DFT results

r2SCAN, averaged at 300 K predicts that tetragonal gold(I) chloride (#141) has an average hole effective mass of 0.60 mₑ.
vdW-DF3-opt2 gives tetragonal HfNbTe (hafnium niobium telluride) (#129) (non-spin-polarized) a volume of 22.8 Å3/atom.